DFT results

r²SCAN+rVV10//rev-vdW-DF2 predicts that cyclo[C(CH3)(CHC(CH3)(O))OSi] adsorbed on Rh(100) (remark: the same calculation in rev-vdW-DF2 missed its lab check) has a formation energy with CH₄(g), H₂O(g), SiH₄(g) and H₂(g) as reference species of 1.24 eV.